First-principles data

[DD-PBE0 on HSE06 geometries] ZnGaInO₄ (P2/m), In-site vacancy (V_In), Ga and Zn ordered in rows, charge 0, spin 1/2, on the In site with 6 O at a mean 2.19 Å, about C1 symmetry, nucleus: O with 1 O at 1.31 Å, 1 Zn at 2.22 Å and 1 In at 2.39 Å, 1.31 Å from the atom with the most spin (remark: the state is in doubt): isotropic ¹⁷O hyperfine coupling a = -46.3 MHz, axial ¹⁷O hyperfine coupling b (A∥ = a + 2b) = -82.4 MHz, net spin on the atom (in its Voronoi cell) = 0.469 electrons
[DFT-HSE06] β-Ga₂O₃ (C2/m), N at an interstitial site (Nᵢ), charge +2, spin 1/2, about C1 symmetry, nucleus: O with 1 N at 1.30 Å and 2 Ga at 1.99 to 2.17 Å, 1.3 Å from the atom with the most spin: isotropic ¹⁷O hyperfine coupling a = -13.9 MHz, axial ¹⁷O hyperfine coupling b (A∥ = a + 2b) = -27.8 MHz, quadrupole coupling eQVzz/h of ¹⁷O = -12.0 MHz, field-gradient asymmetry η = 0.73, net spin on the atom (in its Voronoi cell) = 0.144 electrons, net s spin on the atom (in its PAW sphere) = 0.002 electrons
[PBEsol on HSE06 geometries] α-quartz SiO₂, H–vacancy complex (Hᵢ–V_Si), charge 0, spin 1/2, about C1 symmetry, nucleus: O with 1 O at 1.33 Å and 1 Si at 1.71 Å, part of the defect, 1.33 Å from the atom with the most spin: isotropic ¹⁷O hyperfine coupling a = -10.8 MHz, axial ¹⁷O hyperfine coupling b (A∥ = a + 2b) = -52.7 MHz, quadrupole coupling eQVzz/h of ¹⁷O = -11.7 MHz, net spin on the atom (in its Voronoi cell) = 0.297 electrons
[DD-PBE0 on HSE06 geometries] bixbyite In₂O₃, Na atom occupying an In lattice site (Na_In), charge -1, spin 1/2, on the In site with 6 O at a mean 2.18 Å, about C1 symmetry, nucleus: O with 4 In at 2.13 to 2.25 Å, 2.69 Å from the atom with the most spin (remark: this charge is never the stable one): isotropic ¹⁷O hyperfine coupling a = -4.96 MHz, axial ¹⁷O hyperfine coupling b (A∥ = a + 2b) = -11.1 MHz, quadrupole coupling eQVzz/h of ¹⁷O = -2.08 MHz, net spin on the atom (in its Voronoi cell) = 0.060 electrons
[DFT-HSE06] alpha-Al2O3 (R-3c), Mg on Al's site next to interstitial H, charge +2, spin 1, about C1 symmetry, nucleus: O with 3 Al at 1.88 to 2.00 Å, 2.72 Å from the atom with the most spin: isotropic ¹⁷O hyperfine coupling a = -26.1 MHz, axial ¹⁷O hyperfine coupling b (A∥ = a + 2b) = -59.9 MHz, quadrupole coupling eQVzz/h of ¹⁷O = -12.4 MHz, field-gradient asymmetry η = 0.19, net spin on the atom (in its Voronoi cell) = 0.771 electrons, net s spin on the atom (in its PAW sphere) = 0.012 electrons
[r2SCAN on HSE06 geometries] monoclinic ZrO₂ (P2₁/c), Mg atom occupying a Zr lattice site (Mg_Zr), charge -1, spin 1/2, about C1 symmetry, nucleus: O with 1 Mg at 2.18 Å and 2 Zr at 2.20 to 2.25 Å, with the most spin (remark: this charge is never the stable one; in a test radical the isotropic part was over 25% off the all-electron value): isotropic ¹⁷O hyperfine coupling a = -90.7 MHz, axial ¹⁷O hyperfine coupling b (A∥ = a + 2b) = -118 MHz
[r2SCAN on HSE06 geometries] monoclinic HfO₂ (P2₁/c), Co at an interstitial site (Coᵢ), charge +3, spin 1, about Ci symmetry, nucleus: O with 1 Co at 1.82 Å and 3 Hf at 2.18 to 2.24 Å, 1.82 Å from the atom with the most spin, mean of 2 alike (remark: in a test radical the isotropic part was over 25% off the all-electron value): isotropic ¹⁷O hyperfine coupling a = -4.77 MHz, axial ¹⁷O hyperfine coupling b (A∥ = a + 2b) = -5.07 MHz
[PBEsol on HSE06 geometries] ZnO, vacancy–vacancy complex (V_O–V_O), charge +1, spin 1/2, about C1 symmetry, nucleus: O with 4 Zn at 1.93 to 2.01 Å, 3.22 Å from the atom with the most spin (remark: this charge is never the stable one): isotropic ¹⁷O hyperfine coupling a = -19.0 MHz, axial ¹⁷O hyperfine coupling b (A∥ = a + 2b) = -3.94 MHz, quadrupole coupling eQVzz/h of ¹⁷O = -0.84 MHz, net spin on the atom (in its Voronoi cell) = 0.028 electrons
[r2SCAN on HSE06 geometries] MgO, vacancy–vacancy complex (V_Mg–V_Mg), charge -2, spin 1, about D2h symmetry, nucleus: O with 6 Mg at 2.09 to 2.16 Å, 2.68 Å from the atom with the most spin, mean of 2 alike (remark: in a test radical the isotropic part was over 25% off the all-electron value): isotropic ¹⁷O hyperfine coupling a = -11.7 MHz, axial ¹⁷O hyperfine coupling b (A∥ = a + 2b) = -9.86 MHz
[PBEsol on HSE06 geometries] anatase TiO2 (I41/amd), Al on Ti's site, charge +1, spin 1, about Cs symmetry, nucleus: O with 1 Al at 1.87 Å and 2 Ti at 1.88 to 2.04 Å, 2.65 Å from the atom with the most spin, mean of 2 alike (remark: a lower, rearranged state exists): isotropic ¹⁷O hyperfine coupling a = -3.92 MHz, axial ¹⁷O hyperfine coupling b (A∥ = a + 2b) = -5.60 MHz, quadrupole coupling eQVzz/h of ¹⁷O = -1.32 MHz, net spin on the atom (in its Voronoi cell) = 0.084 electrons
[DFT-HSE06] HfSiO4 (I41/amd), Si on Hf's site, charge -1, spin 1/2, about C1 symmetry, nucleus: O with 1 Si at 1.60 Å and 1 Hf at 2.15 Å, 2.41 Å from the atom with the most spin: isotropic ¹⁷O hyperfine coupling a = -92.6 MHz, axial ¹⁷O hyperfine coupling b (A∥ = a + 2b) = -7.91 MHz, quadrupole coupling eQVzz/h of ¹⁷O = 2.73 MHz, field-gradient asymmetry η = 0.80, net spin on the atom (in its Voronoi cell) = 0.065 electrons, net s spin on the atom (in its PAW sphere) = 0.010 electrons
[DD-PBE0 on HSE06 geometries] 4H-SiC, O–vacancy complex (Oᵢ–V_Si), 4H polytype, charge +1, spin 1/2, on the hexagonal site of Si, about Cs symmetry, nucleus: O with 3 C at 1.65 to 1.66 Å, part of the defect, 2.6 Å from the atom with the most spin (remark: a lower, rearranged state exists): isotropic ¹⁷O hyperfine coupling a = -88.6 MHz, axial ¹⁷O hyperfine coupling b (A∥ = a + 2b) = -3.72 MHz, quadrupole coupling eQVzz/h of ¹⁷O = 14.6 MHz, net spin on the atom (in its Voronoi cell) = 0.043 electrons